Simulation summary

a-Zr₀.₇La₀.₃O₁.₃₄₅N₀.₃₃₆ / r2SCAN+rVV10 (remark: a learned potential made the glass) / electronic dielectric constant: 5.18 / zero-frequency dielectric constant: 27.8
amorphous Ge21Se68Te11 / r2SCAN+rVV10 (remark: a learned potential made the glass) / density: 4.39 g/cc